scalar-relativistic LDA predicts that a neutral Mg atom interacting with a neutral Sc atom in vacuum (lowest electronic state found, relative to the separate atoms) (remark: not checked against measurements) has an interatomic potential energy U(r) at r = 1 Å of 68.87 eV, an interatomic potential energy U(r) at r = 1.1 Å of 46.42 eV, an interatomic potential energy U(r) at r = 1.2 Å of 30.93 eV, an interatomic potential energy U(r) at r = 1.3 Å of 20.91 eV, an interatomic potential energy U(r) at r = 1.4 Å of 14.46 eV and an interatomic potential energy U(r) at r = 1.5 Å of 10.16 eV. PBE0-D3(BJ) gives the gas-phase reaction Ti(MeCp)H3 → Ti(MeCp)H2 + H (remark: not checked against measurements) a bond dissociation enthalpy at 298 K of 227.3 kJ/mol and a ΔrS(298 K, 1 bar) of 132 J/(mol K). r2SCAN+rVV10 predicts that tricarbonyl(2,3-dimethylbutadiene)ruthenium adsorbed on TiN(111), with a full layer of O in the places of the next N, and H on one O in three (coverage 1.08 per nm², intact) (remark: an idealized termination) has a q_ads (Bader, net) of 0.03 e and a work function change upon adsorption of 0.77 eV. r2SCAN-D4//ωB97X-D3(BJ) predicts that the gas-phase dissociation GeMe2Et → GeMeEt + CH3 (remark: not checked against measurements) has a dissociation energy at 0 K of 2.06 eV. rev-vdW-DF2 gives the reaction Ru(OH)* + H* → Ru* + H2O* on Ru(10-11) (remark: this method missed its lab check; the saddle is only one stage's, and another may be higher; DFT didn't follow the whole path) a reaction barrier referenced to the separately adsorbed reactants of 1.42 eV. r2SCAN on PBEsol geometries predicts that Hf on Rh's site at the 1/2⟨110⟩ 60° dislocation in Rh (space group Fm-3m) (Burgers vector 1/2⟨110⟩, line along ⟨110⟩, glide plane (111), one defect per 8.0 Å of line) (remark: this method missed its lab check in other metals) has an E_b to the dislocation, positive if attractive of 0.66 eV. r2SCAN-D4//ωB97X-D3(BJ) predicts that the reaction CoH(CO)(g) + e⁻ → Co(CO)⁺(g) + H⁻(g) + e⁻ (remark: not checked against measurements) has a minimum energy thermochemically required for the reaction at 0 K of 9.57 eV. harmonic transition-state theory on r2SCAN+rVV10//rev-vdW-DF2 predicts that the reaction Ti(Cp)* → Ti* + (Cp)* on Si/Ti-terminated C54-TiSi2(131) (axes a < b < c) (remark: the same calculation in rev-vdW-DF2 missed its lab check on barriers; a much lower path may exist) has a log10 of the forward rate constant in s⁻¹ at 200 °C of -7.2, a log10 of the forward rate constant in s⁻¹ at 300 °C of -3.6, a log10 of the forward rate constant in s⁻¹ at 400 °C of -1.1 and a log₁₀(k_−1/s⁻¹), reverse step, per site with θ = 1 for each reacting adsorbate, T = 300 °C of 4.5.